## GeSeS in Pmm2
r2SCAN+rVV10 results
rigidity modulus: 14 GPa
Young's modulus (Y): 36 GPa

## BeAlB in F-43m, temperature: 300, grain: 20, mass of: Al, mass: 120.0
Boltzmann equation in r2SCAN+rVV10, with Al's mass set to 120 results
mean relative phonon linewidth at 300 K (BTE, r2SCAN, one element's mass changed): 1.44 %
share of κ_lat due to interband phonon tunnelling at 300 K (r2SCAN, Boltzmann equation, mass substitution on one element): 1.06 %
four-phonon scattering fraction for heat-carrying modes at 300 K from the Boltzmann transport equation with r2SCAN and an altered atomic mass for one element: 7.9 %
phonon MFP at 50% κL accumulation at 300 K from the r2SCAN BTE with the atomic mass of one element modified: 83.1 nm

## germanium selenide in P21/m
optB86b-vdW results
magnetization M: 0.00 μB/atom

## MgSi10C10 in P3m1
DFT-HSE06 results
theoretical smallest direct gap: 3.62 eV
ρ: 3.20 g/cm³
formation energy ΔEcp relative to the most competing phases: 28 meV per atom

## NaLiBa2B2S6 in P21/c
DFT-HSE06 results
volume per atom: 24.4 Å³/atom

## BiSiS3 in R-3
optB86b-vdW results
magnetization M: 0.00 μB/atom

## Ba3SrGa3Al3O12Te in R3
DFT-r2SCAN results
rigidity modulus: 34 GPa
Young's modulus (Y): 90 GPa

## Cu2MgGeO4 in C2/m
DFT-r2SCAN results
ρ: 5.48 g/cm³
formation energy ΔEcp relative to the most competing phases: 25 meV per atom
crystal binding energy relative to isolated atoms: 4.73 eV per atom

## Bi2HfTiO7 in Imma
r2SCAN with independent particles and HSE06's gap, at 589 nm results
optical birefringence at λ = 589 nm (provided ħω is below the direct bandgap): 0.032
refractive index at 589 nm (for photon energies below the direct gap): 2.55

## antiperovskite Sc3InN in Pm-3m
DFT-r2SCAN results
magnetization M: 0.00 μB/atom

## alpha-titanium nitride bromide
r2SCAN+rVV10 results
ρ: 4.30 g/cm³
formation energy ΔEcp relative to the most competing phases: -47 meV per atom
crystal binding energy relative to isolated atoms: 5.37 eV per atom

## ordered Mg0.75Hg0.25Se in P-43m
r2SCAN+rVV10 results
ρ: 4.58 g/cm³
formation energy ΔEcp relative to the most competing phases: 31 meV per atom
crystal binding energy relative to isolated atoms: 3.26 eV per atom

## LiZr3TaN6 in C2
DFT-PBEsol results
rigidity modulus: 105 GPa
Young's modulus (Y): 267 GPa

## Na2BiNi2V3O12 in I41/acd
r2SCAN+U results
bulk modulus B0: 109 GPa

## tin dioxide in C2/m
DFT-r2SCAN results
E_form: -1.83 eV per atom
experimental value: SnO2 (tetragonal, P42/mnm): formation enthalpy -580.7 kJ/mol (298 K)

## PbNb6S8 in P-3
DFT-PBEsol results
magnetization M: 0.00 μB/atom